DFT results

Within ωB97M-V//ωB97X-D3(BJ), gaseous OsOCl2⁻ (doublet, anion of: dichlorooxoosmium) is found to have an electronic energy of the quartet relative to the doublet of 0.33 eV.
the surface reaction MoH(CO)_ads → MoH_ads + CO_ads over Mo(110) was studied in harmonic transition-state theory on optB88-vdW//rev-vdW-DF2 (remark: the same calculation in rev-vdW-DF2 missed its lab check on barriers), where its log10 of the forward rate constant in s⁻¹ (200 °C) equals 7.1, its log10 of the forward rate constant in s⁻¹ (300 °C) equals 8.2, its log10 of the forward rate constant in s⁻¹ (400 °C) equals 8.9 and its log10 of the backward rate constant in s⁻¹ (300 °C, per site at unit coverages) equals 11.8.
Within optB88-vdW//rev-vdW-DF2, cyclo-[C(C(CH2)(CH3))CHCHC(CH3)CHCH] on Ru(0001) (remark: the same calculation in rev-vdW-DF2 missed its lab check on binding energies) is found to have a harmonic free energy of adsorption at 10 Pa (200 °C) of -2.12 eV, a harmonic free energy of adsorption at 10 Pa (300 °C) of -1.79 eV and a harmonic free energy of adsorption at 10 Pa (400 °C) of -1.46 eV.
(cyclopentadienyl)tris(dimethylamido)hafnium adsorbed on a full inhibitor layer of butylamine (bound by BuNH2 → C4H11N*; 1.7 per nm²), less one molecule per cell, on amorphous Si3N4 with surface densities of 4.3 NH2 and 4.3 NH per nm² (1.16 nm² cell) was studied in r²SCAN+rVV10 (remark: not checked against measurements; one patch of a glass that a learned potential made; the slab has a lower form), where its molecular adsorption energy (negative if bound) equals -1.17 eV.
Within rev-vdW-DF2, CH3CCH2 on the Si/Ti-terminated C54 TiSi2(131) surface (a < b < c setting) (remark: this method missed its lab check) is found to have a formation energy (against CH4(g) and H2(g)) of 1.88 eV.
The P_i defect in indium phosphide (InP) (charge -1, atom: In with 4 P at 2.46 to 2.59 Å, 2.5 Å from the defect) was studied in PBEsol ΔSCF on r²SCAN geometries (remark: such values missed their lab check, which had only other elements; one k-point can split like atoms by about 0.3 eV), where its core-level In 3d binding-energy shift (relative to the perfect crystal) equals -0.56 eV.
Within r²SCAN+rVV10, AlMe2Cl adsorbed on fluorinated wurtzite ZnO(0001), with 5.6 bridging F per nm² (coverage 0.92 per nm², intact) (remark: the slab has an unscreened polarization field; at best metastable, as a reacted form is lower in r2SCAN+rVV10; a bond of the surface opens) is found to have a shortest bond from adsorbate Cl to surface Zn of 2.53 Å, a shortest bond from adsorbate Al to surface F of 1.75 Å, a largest change in Al-Cl bond length on adsorption of 0.227 Å and a largest change in Al-C bond length on adsorption of 0.024 Å.
Within r²SCAN+rVV10, a ferroelectric o-phase (Pca21) Hf0.5Zr0.5O2 (111) layer between two grounded Ru (0001) contacts (6 cation planes thick, ordered alloy, hcp Ru strained to fit the film, abrupt single-domain model, polarization counted from cubic fluorite, with 1/2 O removed and 1/2 F added for each outermost cation at its top interface, polarized toward the top interface, at the interface that the polarization points toward) (remark: not checked against measurements) is found to have a distance from the film's outermost cations to the electrode's first plane of 2.71 Å, a buckling of the electrode's first plane of 0.12 Å, a Bader charge of the nearer half of the electrode of -2.31 e/nm², a mean Bader charge of the film's outermost F of -0.82 e, a mean Bader charge of the film's outermost O of -1.25 e and a greatest height of the film's F beyond its outermost cations of 0.23 Å.
A Zn atom (neighbours O at 1.95, 1.99, 2.05 and 2.13 Å; H at 1.69 Å; nearest metal Ga at 2.89 Å; 1.69 Å from the defect) at interstitial H (charge -1; as H on metal; nearest metals Zn at 1.7 Å, In at 1.8 Å, Ga at 2.9 Å, Zn at 3.0 Å and In at 3.2 Å) in amorphous InGaZnO4 (a-InGaZnO4) was studied in HSE06 ΔSCF on r²SCAN geometries (remark: not checked against measurements; a learned potential made the glass; usually not the lowest form at this charge; includes a lasting rearrangement of the glass; without the cell's charged background, about 0.2 eV higher per unit of positive charge), where its core-level Zn 2p binding-energy shift (relative to its element's mean in the defect-free film) equals -0.49 eV.
A Ga atom (neighbours O at 1.83, 1.84, 1.85 and 1.87 Å; nearest metal Ga at 3.06 Å; 4.98 Å from the defect) at an O vacancy holding one H (charge 0; as H on metal; the missing O was bonded to 2 Ga and 1 Zn; nearest metals Zn at 1.8 Å, Ga at 1.9 Å, Ga at 2.1 Å, Zn at 3.4 Å and Ga at 3.5 Å) in amorphous oxide of Ga and Zn in the atomic ratio 1:1 was studied in r2SCAN meta-GGA (remark: not checked against measurements; a learned potential made the glass; this method's Ga and In couplings were 30 to 70% too small in two measured radicals; the isotropic part lacks core polarization; this form is never the stable one in HSE06), where its isotropic ⁶⁹Ga hyperfine coupling equals 70.1 MHz, its principal ⁶⁹Ga hyperfine value (smallest in size) equals 67.6 MHz, its principal ⁶⁹Ga hyperfine value (middle in size) equals 68.0 MHz and its principal ⁶⁹Ga hyperfine value (largest in size) equals 74.8 MHz.
Within optB88-vdW//rev-vdW-DF2, the reaction Ta(CH3)3Cl2* + AlI2* → Ta(CH3)3Cl* + AlClI2* on Al-terminated Al3Ta(110) (remark: the same calculation in rev-vdW-DF2 missed its lab check; an adsorbed state has a lower form, perhaps behind a barrier; only an estimate, as no saddle converged) is found to have an activation barrier from the separately adsorbed reactants of 0.28 eV.
Within r²SCAN+rVV10, wurtzite AlN with 16.7% Zn and 16.7% Zr on the cation sublattice ((0001) film at -3% biaxial strain, one quasi-random Al32Zn8Zr8N48 cell) (remark: not checked against measurements) is found to have a static permittivity perpendicular to c (at fixed strain) of 9.99 and a static permittivity along c (at fixed strain) of 12.62.
CH3CHOH(a) → CH2CHOH(a) + H(a) on the Ir(111) facet was studied in RPBE//rev-vdW-DF2, where its activation barrier from the adsorbed reactant equals 0.77 eV.
adsorbed SiH2 on hydroxylated alpha-Al2O3(0001), 15.3 bridging OH/nm² (coverage 0.73 per nm², intact) was studied in r²SCAN+rVV10, where its net Bader charge on the adsorbate equals 0.08 e and its vacuum level shift on adsorption equals 0.74 eV.
Within RPBE//rev-vdW-DF2, the reaction TiHCpCl2* + H* → TiCpCl2* + H2* on Al-terminated Al3Ti(110) (remark: this method puts whole depositions too far uphill) is found to have a reaction energy (each species adsorbed separately) of 0.07 eV.
cobalt(II) iodide (CoI2) in #12 was studied in optB88-vdW//rev-vdW-DF2 (remark: open d shells are described poorly without a U; only collinear orders in a small cell were searched), where its net magnetic moment per formula unit equals 0.42 μB and its largest atomic moment equals 1.52 μB.
Within r²SCAN+rVV10, a 5-atom Pt cluster on Pt(111) (lowest form found, unreacted with the surface) (remark: this method missed its lab check; the program warned about an electronic state) is found to have a binding energy per atom against isolated adatoms (positive if bound) of 0.46 eV, an energy to detach one atom as an isolated adatom of 0.84 eV, an energy per atom relative to the bulk metal of 0.80 eV, a binding energy per atom against free atoms (positive if bound) of 5.31 eV and an energy to split into adsorbed clusters of 3 and 2 atoms of 0.95 eV.
Within HSE06-D3(BJ)//r²SCAN+rVV10, the reaction Si2H6(g) → Si2H5* + H* (dissociative adsorption) at two bonded surface atoms (bare Ge and bare Ge) on otherwise H-terminated Ge(110) (1.36 nm² cell) (remark: not checked against measurements) is found to have an adsorption energy before reaction (negative if bound) of -0.62 eV and a reaction energy (from the separated reactants to the product) of -1.87 eV.
Within binary-encounter-Bethe (BEB) theory on Hartree-Fock orbitals with an ωB97M-V threshold, gaseous GaBr3 (name: gallium tribromide) (remark: not checked against measurements) is found to have a total electron-impact ionization cross section at 12 eV of 0.198 Å², a total electron-impact ionization cross section at 15 eV of 2.40 Å², a total electron-impact ionization cross section at 20 eV of 6.09 Å², a total electron-impact ionization cross section at 30 eV of 10.4 Å², a total electron-impact ionization cross section at 50 eV of 13.4 Å² and a total electron-impact ionization cross section at 70 eV of 13.8 Å².
F on N's site in h-BN in P63/mmc (with the pure elements as reservoirs) was studied in rev-vdW-DF2 with HSE06 band edges (remark: not checked against measurements), where its formation energy with Fermi level in mid gap equals 2.99 eV and its most stable charge with Fermi level in mid gap equals 0.00 e.
a ferroelectric o-phase (Pca21) HfO2 (001) layer between two grounded Cu (111) contacts (8 cation planes thick, fcc Cu strained to fit the film, abrupt single-domain model, polarization counted from cubic fluorite) was studied in HSE06 band edges on the r²SCAN+rVV10 line-up (remark: this method missed its lab check; the electrode is strained by up to 5.3%), where its electron barrier (interface that the polarization points away from) equals 2.96 eV, its electron barrier (interface that the polarization points toward) equals 3.21 eV, its hole barrier (interface that the polarization points away from) equals 3.21 eV and its hole barrier (interface that the polarization points toward) equals 2.96 eV.
The V_N–B_Al pair in aluminum nitride (AlN) (charge -1) was studied in r2SCAN meta-GGA (remark: such values missed their lab check), where its initial-state N 1s binding-energy shift from the perfect crystal (mean over 2 atoms 2.2 Å from the defect's centre) equals 0.12 eV, its initial-state N 1s binding-energy shift from the perfect crystal (one atom 2.9 Å from the defect's centre, the 3rd highest in value of 3 sorts there) equals -1.83 eV, its initial-state N 1s binding-energy shift from the perfect crystal (one atom 2.9 Å from the defect's centre, the 2nd highest in value of 3 sorts there) equals -0.68 eV, its initial-state N 1s binding-energy shift from the perfect crystal (one atom 2.9 Å from the defect's centre, the highest in value of 3 sorts there) equals -0.62 eV, its initial-state N 1s binding-energy shift from the perfect crystal (one atom 3.1 Å from the defect's centre) equals -0.41 eV and its initial-state N 1s binding-energy shift from the perfect crystal (one atom 3.2 Å from the defect's centre) equals -0.18 eV.
Within ωB97X-D3(BJ), gaseous AlH2F⁺ (doublet, cation of: fluorodihydridoaluminium) is found to have a zero-point energy of 0.299 eV.
an antiparallel bilayer of ZrSe2 on GaSe in AbbA BaC stacking (sites lettered from the bottom, anions in capitals, strained to a common lattice) was studied in optB86b-vdW (remark: not checked against measurements; sensitive to the choice of valence shells), where its interlayer spacing between the facing atomic planes equals 3.197 Å.
the second transition state in the aqueous cleavage of the Si-O bond of Si(OH)2F-OSiH3 (a cluster model of SiO2) by acid hydrolysis with H3O⁺ (6 further explicit waters, etchant at 1 mol/L, associative path; at this point: H transfer) was studied in ωB97M-V/SMD//B3LYP-D4, where its Si-O Wiberg bond order (bond to the leaving group) equals 0.54, its intrinsic atomic orbital charge on the central Si equals 1.92 e and its intrinsic atomic orbital charge on the leaving O equals -1.02 e.
Within ωB97M-V//ωB97X-D3(BJ), gaseous Mo(acac)2 (name: bis(acetylacetonato)molybdenum) (remark: not checked against measurements) is found to have a vertical ionization energy of 6.43 eV and an adiabatic ionization energy of 5.93 eV.
Within PBE0-D3(BJ)//ωB97X-D3(BJ), gaseous Ir(N2) (name: (dinitrogen)iridium) (remark: not checked against measurements) is found to have a vertical ionization energy of 8.27 eV, an adiabatic ionization energy of 8.28 eV and a vertical electron affinity of 1.04 eV.
Within r²SCAN+rVV10, the etch step (*CH2)(*O)2SiF + HCl(g) → (*O)2SiClF + *CH3 (HCl breaking the Si-C back bond; CH2 in place of one of the site's O neighbours) on SiO2(101) (α-cristobalite) with a surface hydroxyl density of 4.9 nm⁻² in the form of single silanols (1.63 nm² cell) is found to have a Bader charge of the reacting Si atom at the transition state of 3.27 e, a Bader charge of the reacting C atom at the transition state of -1.23 e, a Bader charge of the reacting Cl atom at the transition state of -0.70 e and a Bader charge of the reacting H atom at the transition state of 0.18 e.
Within PW6B95-D3(BJ)//ωB97X-D3(BJ), the product complex of the gas-phase reaction Ti(N(CH3)2)4 + C6H5OH → Ti(OC6H5)(N(CH3)2)3 + HN(CH3)2 (singlet; second reactant: a molecular model of a phenolic hydroxyl; surface modeled: an oxidised carbon mask, or a resist) (remark: not checked against measurements) is found to have an enthalpy at 298 K relative to the separated reactants of -117.0 kJ/mol.
Within r²SCAN+rVV10, a free-standing (101) film of 6 cation layers cut from tetragonal (P42/nmc) HfO2 (indexed on a 3.6 × 3.6 × 5.2 Å cell, bare, doped with 1 Mg for Hf and 1 O vacancy per 45 Å² cell, dopants in the middle layers) (remark: not checked against measurements; includes the doped film's leaving its phase) is found to have a mean effective coordination number of Mg of 5.6, a mean bond length of Mg of 2.123 Å, a mean Bader charge of Mg of 1.71 e, a shortest distance from Mg to O vacancy of 2.36 Å and a mean change in the bond vectors far from the dopants of 0.55 Å.
Li on Zr's site in ZrO2 in Pca21 was studied in HSE06 hybrid DFT (remark: a further charge may be stable), where its highest stable charge equals 1 e and its lowest stable charge equals -3 e.
Within r2SCAN meta-GGA, an O atom (bonded to 3 Zn; 3.62 Å from the defect) at an O vacancy holding one H (charge +1; as H on metal; the missing O was bonded to 2 In and 1 Zn; nearest metals Zn at 1.9 Å, In at 1.9 Å, In at 2.1 Å, Zn at 3.4 Å and Zn at 3.5 Å) in amorphous In-Zn oxide (In:Zn = 1:1) (remark: such values missed their lab check; a learned potential made the glass) is found to have a quadrupole coupling C_Q of ¹⁷O of 4.34 MHz and a field-gradient asymmetry η of 0.58.